DFT results

- MgGa (No. 63), (010) face, 9.8 Å film: r2SCAN meta-GGA (remark: doubtful) density of states within about 0.2 eV of the Fermi level 0.366 states/eV per atom
- ZrCo2P2 (No. 139), (100) face, 3.7 Å film: HSE06 hybrid DFT density of states within about 0.2 eV of the Fermi level 0.326 states/eV per atom, spin polarisation near the Fermi level 21.05 %, largest spin moment on one atom 1.636 μB
- YGe (No. 62), (100) face, 11.8 Å film: HSEsol density of states within about 0.2 eV of the Fermi level 0.529 states/eV per atom
- Ta5Sn (No. 65), (010) face, 13.7 Å film: MS-B86bl density of states within about 0.2 eV of the Fermi level 0.968 states/eV per atom
- TaWMo3S10 (No. 8), 2D sheet, 1 layer: HSE06+D3(BJ) density of states within about 0.2 eV of the Fermi level 0.146 states/eV per atom
- La2Ni4P3 (I-4m2), (100) surface, 7.9 Å film: r2SCAN+rVV10 density of states within about 0.2 eV of the Fermi level 0.629 states/eV per atom
- ZrTi2VN4 (No. 166): HSE06 hybrid DFT density of states within about 0.2 eV of the Fermi level 0.347 states/eV per atom
- Ti3CoS6 (No. 148), (11-20) face, 5.7 Å film: DFT-LDA density of states within about 0.2 eV of the Fermi level 0.561 states/eV per atom
- La5P4S (No. 139), (001) face, 14.9 Å film: HSE06 hybrid DFT density of states within about 0.2 eV of the Fermi level 0.179 states/eV per atom
- Ag3CuAl3 (No. 107), (110) face, 10.5 Å film: SG4 density of states within about 0.2 eV of the Fermi level 0.272 states/eV per atom
- La2SbSe, (11-20) film, about 9 Å thick ({110} on the underlying cubic axes), with Ce for the outermost La: DFT (PBEsol) density of states within about 0.2 eV of the Fermi level 2.555 states/eV per atom, spin polarisation near the Fermi level 81.66 %, largest spin moment on one atom 1.056 μB
- Y2Pt2Bi (No. 127), (100) face, 15.8 Å film: HSE03+SOC (remark: doubtful) density of states within about 0.2 eV of the Fermi level 0.392 states/eV per atom
- NbRh2Al3, slab cut parallel to the (110) plane, about 8 Å thick (on the ordered crystal's own axes): DFT (PBEsol) density of states within about 0.2 eV of the Fermi level 0.638 states/eV per atom
- Mg2Ga2Al3 (C2/m), (100) surface, 9.4 Å film: DFT-LDA density of states within about 0.2 eV of the Fermi level 0.283 states/eV per atom
- EuCoGe3 (I4mm): HSE06 hybrid DFT density of states within about 0.2 eV of the Fermi level 0.304 states/eV per atom, spin polarisation near the Fermi level 15.42 %, largest spin moment on one atom 6.880 μB
- W2Mo8Cr (No. 12), (001) face, 13.4 Å film: HSE06 hybrid DFT density of states within about 0.2 eV of the Fermi level 0.547 states/eV per atom
- LaIrAl2 (No. 160), (11-20) face, 6.5 Å film: HSE06 hybrid DFT density of states within about 0.2 eV of the Fermi level 0.575 states/eV per atom
- TiNbGe (No. 189), (10-10) face, 5.9 Å film: HSE06 hybrid DFT density of states within about 0.2 eV of the Fermi level 0.891 states/eV per atom
- U2N2Te (No. 139), (101) face, 11.0 Å film: BLYP density of states within about 0.2 eV of the Fermi level 1.382 states/eV per atom, spin polarisation near the Fermi level 99.43 %, largest spin moment on one atom 1.980 μB
- MgLa2Y (No. 99), (110) face, 7.8 Å film: r2SCAN meta-GGA density of states within about 0.2 eV of the Fermi level 1.340 states/eV per atom
- CoNi2Zn (No. 139), (100) face, 7.1 Å film: SOGGA density of states within about 0.2 eV of the Fermi level 1.250 states/eV per atom, largest spin moment on one atom 1.907 μB
- L21 ZrPd2In, (110) face, 9.2 Å film: r2SCAN meta-GGA density of states within about 0.2 eV of the Fermi level 0.654 states/eV per atom
- ScRhPtSn (I-4m2), (100) surface, 8.4 Å film: mBEEF density of states within about 0.2 eV of the Fermi level 0.619 states/eV per atom
- La3SnSb2 (No. 71): HSE06 hybrid DFT density of states within about 0.2 eV of the Fermi level 0.457 states/eV per atom
- RhNiCu2 (No. 12), (010) face, 6.4 Å film: BLYP density of states within about 0.2 eV of the Fermi level 1.223 states/eV per atom, spin polarisation near the Fermi level -40.53 %, largest spin moment on one atom 0.713 μB
- LaAuCu2 (No. 160): DFT (PBEsol) density of states within about 0.2 eV of the Fermi level 0.624 states/eV per atom, mean Fermi velocity 4.423 10⁵ m/s, shear modulus (Hill average) 30.16 GPa, Young's modulus (Hill average) 81.49 GPa, elastic constant C11 148.2 GPa, elastic constant C12 71.96 GPa
- CaCuAl (I4/mmm), (100) surface, 6.5 Å film: optB86b-vdW (remark: doubtful) density of states within about 0.2 eV of the Fermi level 0.411 states/eV per atom
- CsCo2S2 (No. 139), (101) face, 10.7 Å film: BLYP density of states within about 0.2 eV of the Fermi level 1.112 states/eV per atom, spin polarisation near the Fermi level -15.82 %, largest spin moment on one atom 1.711 μB
- TaAu, slab cut parallel to the (101) plane, about 12 Å thick ({111} on the underlying cubic axes), with Nb for the outermost Ta: rev-vdW-DF2 density of states within about 0.2 eV of the Fermi level 0.823 states/eV per atom
- Mg2TiAu3 (No. 123): MS-PBEl density of states within about 0.2 eV of the Fermi level 0.479 states/eV per atom, spin polarisation near the Fermi level 15.46 %, largest spin moment on one atom 0.777 μB
- BaMgAu2Zn, slab cut parallel to the (100) plane, about 9 Å thick, with Ag for the outermost Au: HSE06 hybrid DFT density of states within about 0.2 eV of the Fermi level 0.450 states/eV per atom
- TaNb2W3 (No. 123), (110) face, 4.5 Å film: HISS+SOC density of states within about 0.2 eV of the Fermi level 0.838 states/eV per atom